DFT results

KReOBr4 (space group C2/m, no. 12) was studied in r²SCAN+rVV10, where its average Bader charge of K equals 0.83 e, its average Bader charge of Re equals 1.99 e, its average Bader charge of O equals -1.00 e and its average Bader charge of Br equals -0.46 e.
TaVW2 (space group Fm-3m) was studied in r2SCAN, where its average Bader charge of Ta equals 0.53 e, its average Bader charge of V equals 0.85 e and its average Bader charge of W equals -0.69 e.
Within r²SCAN+U, MgTiF5 (space group C2/c, no. 15) is found to have an average Bader charge of Mg of 1.81 e, an average Bader charge of Ti of 2.22 e and an average Bader charge of F of -0.81 e.
Sr2CoB10 (space group Pbam, no. 55) was studied in r2SCAN, where its average Bader charge of Sr equals 1.47 e, its average Bader charge of Co equals 0.21 e and its average Bader charge of B equals -0.31 e.
Within r2SCAN, Zr2TcRu (space group Fm-3m) is found to have an average Bader charge of Zr of 1.45 e, an average Bader charge of Tc of -1.31 e and an average Bader charge of Ru of -1.59 e.
BaSnO3 (space group C2/c, no. 15) was studied in r2SCAN, where its average Bader charge of Ba equals 1.59 e, its average Bader charge of Sn equals 2.48 e and its average Bader charge of O equals -1.36 e.
CuGe2Te4 (space group P-42m) was studied in r²SCAN+rVV10, where its average Bader charge of Cu equals 0.18 e, its average Bader charge of Ge equals 0.38 e and its average Bader charge of Te equals -0.23 e.
K3YAc2Te6 (space group C2/m) was studied in r²SCAN+rVV10, where its average Bader charge of K equals 0.80 e, its average Bader charge of Y equals 1.90 e, its average Bader charge of Ac equals 1.92 e and its average Bader charge of Te equals -1.35 e.
Within r2SCAN, CaPt3P (space group I4mm) is found to have an average Bader charge of Ca of 1.45 e, an average Bader charge of Pt of -0.54 e and an average Bader charge of P of 0.18 e.
HgZnF5 (space group C2/c) was studied in r2SCAN, where its average Bader charge of Hg equals 1.60 e, its average Bader charge of Zn equals 1.65 e and its average Bader charge of F equals -0.65 e.
NaBi3O4Cl2 (space group Amm2, no. 38) was studied in r2SCAN, where its average Bader charge of Na equals 0.89 e, its average Bader charge of Bi equals 1.89 e, its average Bader charge of O equals -1.25 e and its average Bader charge of Cl equals -0.79 e.
Within r2SCAN, BaPdPtGe2 (space group I-4m2) is found to have an average Bader charge of Ba of 1.35 e, an average Bader charge of Pd of -0.49 e, an average Bader charge of Pt of -0.94 e and an average Bader charge of Ge of 0.04 e.